DFT results

ZnTiF6 (space group Fm-3m), at 12 GPa; DFT-PBEsol; volume 13.3 Å³ per atom